Computed values

aqueous [In(H2PO4)2(H2O)4]⁺, octahedral, singlet, ligand bound by 2 phosphoryl O, protonated at phosphoryl O ×4; ligand, in any protonation state: phosphate
functional: B3LYP-D4/C-PCM with 12 explicit outer waters
⟨r(In–O_phosphoryl)⟩: 2.109 angstrom
average In–O distance to the coordinated water molecules: 2.227 angstrom
number of hydrogen bonds accepted from the solute by outer-shell water molecules: 9
number of hydrogen bonds accepted from outer-sphere water molecules: 6